{"formula": "amorphous InGaZnO4", "case": "O atom (bonded to 1 In, 1 Ga and 1 Zn; 2.93 Å from the defect) at an O vacancy (charge +2; the missing O was bonded to 2 In, 1 Ga and 1 Zn; nearest metals In at 2.3 Å, Zn at 2.4 Å, In at 2.5 Å, Ga at 2.8 Å and Zn at 3.3 Å)", "xc": "LAK on r²SCAN geometries", "remark": "such values missed their lab check; a learned potential made the glass", "¹⁷O NMR quadrupolar coupling parameter C_Q [MHz]": 3.68}